First-principles data

Ge$_{3}$Si$_{6}$C (R3m, #160)
functional: LAK
remark: doubtful: it includes the strain energy of another functional's geometry
enthalpy of formation: 0.27 eV per atom